Calculated properties

Compound & Case & Theory & Remark & Result \\
\hline
Pm-3m ThTe(100) on Fd-3m MgRh2O4(100) & - & r²SCAN+rVV10 with HSE06 band edges & this method failed a lab check: a barrier's change between two metals on one substrate & n-type barrier height 0.41 eV; p-type barrier height 2.71 eV \\
Sn in place of Ge at the interface of NiGe(010) on Ge(001) & 1.55×10¹⁴ per cm² & DFT (r2SCAN) & an idealized interface; this method failed its lab check & relative energy E$_{rel}$ on an interior Ge lattice site (main interface site taken as zero) 0.35 eV; ΔE (substituting for Ge in Ge atomic layer 7, with respect to the main interfacial site) 0.34 eV; energy for Ge-site substitution in the third atomic layer of Ge with respect to the main interfacial site 0.28 eV; E$_{rel}$ (substitutional, Ge atomic layer 2, main interface site = 0) 0.17 eV; energy change on moving the impurity from the main interface site to a substitutional site in the first germanium atomic layer 0.00 eV; E$_{rel}$ (replacing Ge, NiGe atomic layer 3, ref. main interface site) 0.23 eV \\
3C-SiC(001) with a Nb$_3$Ge overlayer & - & DFT (r2SCAN) & - & energy per unit interface area 1.85 J m-2 \\
Co(0001)/HfO$_2$(001) (tetragonal zirconia type) stack & - & r²SCAN+rVV10 & - & interface spacing 1.60 angstrom \\
hexagonal Ta$_3$AlC$_2$(0001)/tetragonal InGaP$_2$(112) [zincblende (110)] contact & - & r²SCAN+rVV10 with HSE06 band edges & this method failed a lab check: a barrier's change between two metals on one substrate & n-type barrier height 0.60 eV; p-type barrier height 1.18 eV \\
a-AlO$_{0.33}$N$_{0.78}$–WSe$_2$ monolayer interface & - & dielectric-dependent PBE0 & a learned potential made the glass; this method failed its lab check & calculated forbidden gap width of the dielectric 4.363 eV \\
AlGaN$_2$(10$\bar{1}$0) with a WNi$_4$ overlayer & - & DFT (r2SCAN) & - & energy per unit interface area 2.12 J m-2 \\
monoclinic BeP$_2$(11$\bar{1}$)/trigonal HfS$_2$(0001) interface & - & r²SCAN+rVV10 with HSE06 band edges & - & hole barrier from BeP$_2$ into HfS$_2$ 0.77 eV; electron barrier from HfS$_2$ into BeP$_2$ 0.47 eV \\
P63/mmc InSe(0001) on Pnma TcP3(100) & - & r²SCAN+rVV10 with HSE06 band edges & - & hole barrier from InSe into TcP$_3$ -0.20 eV; electron barrier from TcP$_3$ into InSe -0.03 eV \\
a-Y$_{0.7}$Ti$_{0.3}$O$_{1.65}$–4H-SiC interface & - & dielectric-dependent PBE0 & a learned potential made the glass & calculated forbidden gap width of the dielectric 5.525 eV \\
I-42d AgInS2(103) on I-42d CuInSe2(103), fit 3 & - & r²SCAN+rVV10 & not checked against measurements & hole barrier from AgInS$_2$ into CuInSe$_2$ -0.67 eV; electron barrier from CuInSe$_2$ into AgInS$_2$ 0.11 eV \\
Pm-3m TbHg(110) on I-4 Cu2ZnSnS4(100) & - & r²SCAN+rVV10 & - & shortest distance across the interface 2.59 angstrom; dipole-induced potential shift at the interface -0.88 eV \\